1. AgF₄Li₂ (1 1 1) in C2/c, no. 15: DFT-r2SCAN surface energy per unit area 0.5 J m-2
2. BeMgTe₂ in I4̄2d, no. 122: an optimally tuned hybrid (PBE-based, with a spin-orbit correction) excess of the minimum direct energy gap over Eg as predicted by the optimally tuned hybrid 0.00 eV